{"compound": "orthorhombic In3Au3Pd2(2 0 1) surface", "space_group": "Pbam, No. 55", "method": "r2SCAN+rVV10", "surface energy per unit area [J/m2]": 1.06}